dissociation CoO(Me-amd)* → CoO* + Me-amd* on the Co(0001) surface, Me-amd: N,N'-dimethylacetamidinate; harmonic transition-state theory on RPBE//rev-vdW-DF2 (remark: the saddle has no imaginary mode on a rigid slab); log10(kf/s⁻¹) at 200 °C 2.0; log10(kf/s⁻¹) at 300 °C 3.8; log10(kf/s⁻¹) at 400 °C 5.1; log10 of the reverse rate constant in s⁻¹ at 300 °C, per site at unit coverages 6.0
splitting of surface-bound CH3CH2I into surface-bound C2H5 and I on the molybdenum (110) surface already carrying 2.3 ethylcyclopentadienyl ligands per square nanometer, surface cell area 1.75 nm²; harmonic transition-state theory on optB88-vdW//rev-vdW-DF2 (remark: the same calculation in rev-vdW-DF2 missed its lab check on clean surfaces' barriers; the barrier may be too high, as the path starts above the reactants' lowest state; the barrier may be too low, as DFT didn't follow the whole path); log10(kf/s⁻¹) at 200 °C 9.5; log10(kf/s⁻¹) at 300 °C 10.1; log10(kf/s⁻¹) at 400 °C 10.6; log10 of the reverse rate constant in s⁻¹ at 300 °C, per site at unit coverages -4.7
the reaction COH* → OH* + C* on Al/Cu-terminated θ-CuAl2(101); harmonic transition-state theory on r2SCAN+rVV10//rev-vdW-DF2 (remark: the same calculation in rev-vdW-DF2 missed its lab check on barriers); log10(kf/s⁻¹) at 200 °C 11.9; log10(kf/s⁻¹) at 300 °C 12.1; log10(kf/s⁻¹) at 400 °C 12.3
reaction Ru(Me-amd)2(CO)2* → Ru(Me-amd)2(CO)* + CO* on Ru(0001) precovered with 15.7 Zn per nm², 1.59 nm² cell, Me-amd: N,N'-dimethylacetamidinate; harmonic transition-state theory on r2SCAN+rVV10//rev-vdW-DF2 (remark: the same calculation in rev-vdW-DF2 missed its lab check on clean surfaces' barriers; may be too fast, as any rise to the separated fragments isn't counted); log10(kf/s⁻¹) at 200 °C 0.2; log10(kf/s⁻¹) at 300 °C 1.9; log10(kf/s⁻¹) at 400 °C 3.1; log10 of the reaction probability per incident gas molecule at 300 °C -10.5
the reaction Al(CH3)3* → Al(CH3)2* + CH3* on Al-terminated RuAl(100) precovered with 1.9 chd per nm², 1.61 nm² cell, chd: 1,3-cyclohexadiene; harmonic transition-state theory on RPBE//rev-vdW-DF2; log10(kf/s⁻¹) at 200 °C 4.8; log10(kf/s⁻¹) at 300 °C 6.3; log10(kf/s⁻¹) at 400 °C 7.3; log10(sr) at 300 °C, with sr the reactive sticking coefficient without blocking by the layer -11.5
the reaction AlH(CH3)2* → AlH(CH3)* + CH3* on Al-terminated Al3Ti(110) precovered with 10.0 Cl per nm², 1.4 nm² cell; harmonic transition-state theory on r2SCAN+rVV10//rev-vdW-DF2 (remark: the same calculation in rev-vdW-DF2 missed its lab check on clean surfaces' barriers; the surface itself rearranges; an adsorbed state may be short-lived; the layer has a lower arrangement that the search missed; may include a further rebuilding of the surface; only an estimate, as no saddle converged); log10(kf/s⁻¹) at 200 °C -0.5; log10(kf/s⁻¹) at 300 °C 1.5; log10(kf/s⁻¹) at 400 °C 2.9
surface reaction SiH3Cl_ad → SiH3_ad + Cl_ad on Si-terminated TaSi2(10-12) in the presence of 6.5 coadsorbed I per nm², surface cell area 1.53 nm²; harmonic transition-state theory on optB88-vdW//rev-vdW-DF2 (remark: the same calculation in rev-vdW-DF2 missed its lab check on clean surfaces' barriers; the surface itself rearranges; an adsorbed state may be short-lived; the barrier may be far too high, as the path may not begin at the reactant's lowest pose; the search may have missed a lower arrangement of the layer); log10(kf/s⁻¹) at 200 °C -9.6; log10(kf/s⁻¹) at 300 °C -6.2; log10(kf/s⁻¹) at 400 °C -3.7
reaction of adsorbed Si2H6 with adsorbed chlorine to form adsorbed SiH3SiH2 and adsorbed HCl on Ni/Si-terminated NiSi(111) carrying 6.9 preadsorbed Cl atoms per nm², surface cell area 1.16 nm²; harmonic transition-state theory on r2SCAN+rVV10//rev-vdW-DF2 (remark: the same calculation in rev-vdW-DF2 missed its lab check on clean surfaces' barriers; the layer rearranges into a higher form than its reference, and a lower one may exist; the surface itself rearranges); base-10 logarithm of the per-site forward rate constant in s⁻¹ at 200 °C and unit coverages 1.5; base-10 logarithm of the per-site forward rate constant in s⁻¹ at 300 °C and unit coverages 3.4; base-10 logarithm of the per-site forward rate constant in s⁻¹ at 400 °C and unit coverages 4.7
dissociation of adsorbed CCHCH2O into adsorbed CH2CHC and O on Pt(111); harmonic transition-state theory on rev-vdW-DF2 (remark: this method missed its lab check on barriers); log10(kf/s⁻¹) at 200 °C 1.6; log10(kf/s⁻¹) at 300 °C 3.6; log10(kf/s⁻¹) at 400 °C 5.1; log10 of the reverse rate constant in s⁻¹ at 300 °C, per site at unit coverages 2.5
the reaction Ta(CH3O)4(NH2)* → Ta(CH3O)4* + NH2* on N-terminated ε-TaN(10-11); harmonic transition-state theory on optB88-vdW//rev-vdW-DF2 (remark: the same calculation in rev-vdW-DF2 missed its lab check on barriers; a bond is so stretched that an adsorbate may be little more than its pieces); log10(kf/s⁻¹) at 200 °C 7.0; log10(kf/s⁻¹) at 300 °C 8.1; log10(kf/s⁻¹) at 400 °C 8.9
dissociation of adsorbed Mo(PF3) into adsorbed Mo and adsorbed PF3 on Mo/N-terminated β-Mo2N(001); harmonic transition-state theory on r2SCAN+rVV10//rev-vdW-DF2 (remark: the same calculation in rev-vdW-DF2 missed its lab check on barriers; further bonds break past the saddle); log10(kf/s⁻¹) at 200 °C 9.0; log10(kf/s⁻¹) at 300 °C 9.8; log10(kf/s⁻¹) at 400 °C 10.4; log10 of the reverse rate constant in s⁻¹ at 300 °C, per site at unit coverages 13.1
reaction Al(N(CH3)2)F2* → Al(N(CH3)2)F* + F* on Al-terminated D023-ZrAl3(110); harmonic transition-state theory on rev-vdW-DF2 (remark: this method missed its lab check on barriers); log10(kf/s⁻¹) at 200 °C 8.3; log10(kf/s⁻¹) at 300 °C 9.2; log10(kf/s⁻¹) at 400 °C 9.8; log10 of the reverse rate constant in s⁻¹ at 300 °C, per site at unit coverages 10.9; log10 of the reaction probability per incident gas molecule at 300 °C 0.0